Computed values

According to r2SCAN, HgY (space group Pm-3m, #221) has a modulus of rigidity of 31 GPa and an elastic modulus of 81 GPa. According to r2SCAN, InNaTe$_{4}$Zn$_{2}$ (space group I-42m, #121) has a modulus of rigidity of 12 GPa and an elastic modulus of 32 GPa.